When scheelite-type WCaO₄ is calculated with RPBE (remark: of the electrons alone, at long wavelengths), the RI is 1.89 and the birefringence is 0.00965. As measured, WCaO4 (I41/a) has a refractive index of 1.92 (tetragonal, anisotropic) and a size of the birefringence of 0.016 (scheelite, single crystal, at 589 nm).